Calculated properties

Within hybrid DFT (HSE06), Pr4CuBr5 [C2/m] (remark: 4f levels left out) is found to have a calculated band gap E<sub>g</sub> of 0.00 eV.
Bi<sub>2</sub>CaO<sub>9</sub>Sr<sub>3</sub> [P-1] was studied in hybrid DFT (HSE06), where its calculated band gap E<sub>g</sub> equals 2.26 eV.
Within hybrid DFT (HSE06), Fr2NaTlI6 [Fm-3m] is found to have a calculated band gap E<sub>g</sub> of 0.64 eV.
As<sub>4</sub>Fe<sub>2</sub>Hf<sub>2</sub>Pd<sub>2</sub>Zr [Pm] was studied in DFT (r2SCAN), where its calculated band gap E<sub>g</sub> equals 0.00 eV.
Within hybrid DFT (HSE06), Cs2HfCl2F4 [C2/m] is found to have a calculated band gap E<sub>g</sub> of 7.32 eV.
Ca3Ag2Au2 [Cmmm] was studied in DFT (r2SCAN), where its calculated band gap E<sub>g</sub> equals 0.00 eV.
AlFe<sub>6</sub>Hf<sub>5</sub> [Immm] was studied in DFT (r2SCAN), where its calculated band gap E<sub>g</sub> equals 0.00 eV.
Within hybrid DFT (HSE06), N<sub>3</sub>S<sub>3</sub>Sc<sub>2</sub>Ti<sub>4</sub> [C2/c] is found to have a calculated band gap E<sub>g</sub> of 0.00 eV.
Within DFT (r2SCAN), Sb<sub>2</sub>Sc<sub>7</sub>Te<sub>2</sub> [Imm2] is found to have a calculated band gap E<sub>g</sub> of 0.00 eV.
CaP3O9 [C2221] was studied in hybrid DFT (HSE06), where its calculated band gap E<sub>g</sub> equals 0.89 eV.
Within hybrid DFT (HSE06), BaCdF<sub>8</sub>Sn<sub>2</sub> [P2/m] is found to have a calculated band gap E<sub>g</sub> of 3.85 eV.
Within hybrid DFT (HSE06), SrSnB12 [Fm-3m] is found to have a calculated band gap E<sub>g</sub> of 0.91 eV.
N<sub>2</sub>PoU<sub>2</sub> [I4/mmm] was studied in hybrid DFT (HSE06), where its calculated band gap E<sub>g</sub> equals 0.00 eV.
Within hybrid DFT (HSE06), C<sub>12</sub>H<sub>18</sub>N<sub>6</sub>O [C2/c] is found to have a calculated band gap E<sub>g</sub> of 3.94 eV.
HfN<sub>4</sub>TiZr<sub>2</sub> [P2/m] was studied in DFT (r2SCAN), where its calculated band gap E<sub>g</sub> equals 0.00 eV.
PdPt<sub>2</sub>Sc<sub>4</sub>Zn [R-3m] was studied in DFT (r2SCAN), where its calculated band gap E<sub>g</sub> equals 0.00 eV.
Nb<sub>2</sub>RuSi<sub>2</sub> [P4/mbm] was studied in hybrid DFT (HSE06), where its calculated band gap E<sub>g</sub> equals 0.00 eV.
Within hybrid DFT (HSE06), Br<sub>2</sub>Mn<sub>2</sub>O<sub>5</sub>Ti<sub>2</sub> [I4/mmm] is found to have a calculated band gap E<sub>g</sub> of 2.97 eV.
Within hybrid DFT (HSE06), N<sub>4</sub>Na<sub>2</sub>TiU [P2/m] is found to have a calculated band gap E<sub>g</sub> of 1.73 eV.
Within DFT (r2SCAN), Ti3Ni5P4 [Pm] is found to have a calculated band gap E<sub>g</sub> of 0.00 eV.
Within hybrid DFT (HSE06), In<sub>2</sub>O<sub>7</sub>Zn<sub>4</sub> [P6<sub>3</sub>/mmc] is found to have a calculated band gap E<sub>g</sub> of 2.27 eV.
N<sub>8</sub>Na<sub>3</sub>Ta<sub>3</sub>W [R-3m] was studied in hybrid DFT (HSE06), where its calculated band gap E<sub>g</sub> equals 1.91 eV.
As<sub>3</sub>Ga<sub>4</sub>Sb [P-43m] was studied in hybrid DFT (HSE06), where its calculated band gap E<sub>g</sub> equals 0.83 eV. In experiments on GaAs0.75Sb0.25 (alloy, F-43m), the band gap is 1.08 eV (film, 300 K, photoemission).
Within hybrid DFT (HSE06), K<sub>3</sub>Se<sub>8</sub>Sm<sub>3</sub>Th [R-3m] (remark: 4f levels left out) is found to have a calculated band gap E<sub>g</sub> of 2.74 eV.